compound & space group & system & theory & remark & result \\
\hline
MgNi4O8 & R-3m & N substituting for O (3-fold site), 12.5% N & vdW-DF-cx & - & net spin moment of the cell 1 μB; largest spin moment on one atom 0.796 μB \\
Zn$_2$PBr & I-42d, tetragonal & neutral interstitial H, supercell size: 32 atoms & TM & - & net spin moment of the cell 1 μB; largest spin moment on one atom 0.199 μB \\
Cs$_2$NaAlF$_6$ & Fm-3m, cubic & neutral Na-on-Al antisite defect, supercell size: 40 atoms & DFT-r2SCAN & - & net spin moment of the cell 2 μB; largest spin moment on one atom 0.226 μB \\
SrZnF$_4$ & C2/c, monoclinic & substitutional K on the Sr site, 1 out of 4 & PBEsol+D3 & - & net spin moment of the cell 0.995 μB; largest spin moment on one atom 0.071 μB \\
GdS$_2$ & P2$_1$/c, monoclinic & substitutional Bi on the S site (next to 5 Gd), 1 out of 16 & MVS & - & net spin moment of the cell 55 μB; largest spin moment on one atom 6.761 μB \\
2H-WS$_2$ & P6$_3$/mmc, hexagonal & substitutional La on the W site, 1 out of 8 & rVV10 & doubtful: the moment doesn't fit the electron count, so bands are partly filled on this k-mesh & net spin moment of the cell 2.06 μB; largest spin moment on one atom 0.287 μB \\
Li$_2$SiO$_3$ & Cmc2$_1$, orthorhombic & neutral Li-on-Si antisite defect, supercell size: 36 atoms & DFT (LDA) & - & net spin moment of the cell 3 μB; largest spin moment on one atom 1.144 μB \\
Zn$_2$Cr$_3$AlSe$_8$ & R-3m, rhombohedral & neutral interstitial Cu, supercell size: 28 atoms & DFT (LDA) & doubtful: the moment doesn't fit the electron count, so bands are partly filled on this k-mesh & net spin moment of the cell 18.78 μB; largest spin moment on one atom 3.389 μB \\
GaAl$_2$BAs$_4$ & R3m, rhombohedral & neutral Al-site vacancy (site 1 of 2), supercell size: 32 atoms & SOGGA & doubtful: the moment doesn't fit the electron count, so bands are partly filled on this k-mesh & net spin moment of the cell 0.832 μB; largest spin moment on one atom 0.216 μB \\
VCl3 & P-31m & neutral Cu interstitial, 24-atom cell & DFT-r2SCAN & - & net spin moment of the cell 13 μB; largest spin moment on one atom 1.958 μB \\
ordered AlP$_{0.5}$As$_{0.5}$ & P3m1, trigonal & substitutional Sn on the Al site (site 5 of 8), 1 out of 32 & DFT (LDA) & doubtful: the moment doesn't fit the electron count, so bands are partly filled on this k-mesh & net spin moment of the cell 0.556 μB; largest spin moment on one atom 0.083 μB \\
KCrS2O8 & P-3 & Se substituting for S, 1 in 6 & optB88-vdW+U & - & net spin moment of the cell 9 μB; largest spin moment on one atom 2.925 μB \\
Fe$_2$Ga$_2$S$_5$ & - & substitutional Cr on the Fe site in a sheet, 1 out of 8 & DFT-PBEsol & not the ground state & net spin moment of the cell 0.040 μB; largest spin moment on one atom 1.875 μB \\
SnCl$_2$ & C2/m, monoclinic & neutral Cl-site vacancy (site 2 of 3), supercell size: 27 atoms & optB86b-vdW & - & net spin moment of the cell 0.999 μB; largest spin moment on one atom 0.378 μB \\
ZnAl$_2$SeTe$_3$ & P1, triclinic & neutral Se-on-Al antisite defect (site 1 of 2), supercell size: 35 atoms & N12 & - & net spin moment of the cell 1 μB; largest spin moment on one atom 0.200 μB \\
Hf$_2$MnCo$_3$ & P6$_3$/mmc, hexagonal & substitutional Sc on the Hf site, 1 out of 12 & DFT-PBEsol & not the ground state; doubtful & net spin moment of the cell 2.958 μB \\